Compound  Space group  System  Functional  Surface energy per unit area [J/m2]
hexagonal AuPSr (11-20) surface  P-6m2, No. 187  6.4 Å film  PET-OMat-S (machine-learned potential)  0.7